Computed values

| formula | case | theory | remark | ε(+4/+2) − E_VBM, a-In2O3 [eV] |
|---|---|---|---|---|
| near-interfacial V_O defect containing 2 added H atoms, a-HfO2 on a-In2O3 | depth in a-HfO2 = 1.0 Å, relative to interface 1 | r2SCAN | one site in one model; one charge is only metastable; the passivant doesn't stay bonded at the defect; the same calculation in HSE06 missed its lab check | 1.64 |